At the transition-state theory on rev-vdW-DF2//r²SCAN+rVV10 level, the reaction O-H* + MoCl5 → O-MoCl4* + HCl at a full inhibitor layer of acetic acid (bound by AcOH + OH* → C2H3O2* + H2O; 5.6 per nm²), less one molecule per cell, on Cu2O(100) with 5.6 bridging OH per nm² (a model of copper's native oxide) (1.43 nm² cell, gas at 10 Pa) (remark: not checked against measurements; an unconfirmed saddle; the separated products may be too high; with estimated vibrations) shows a log10 of the site-normalised net rate (s⁻¹) at 250 °C, parallel reactions not considered of -3.6, a log10 of the site-normalised net rate (s⁻¹) at 400 °C, parallel reactions not considered of -3.0 and a log10 of the site-normalised net rate (s⁻¹) at 550 °C, parallel reactions not considered of -2.5.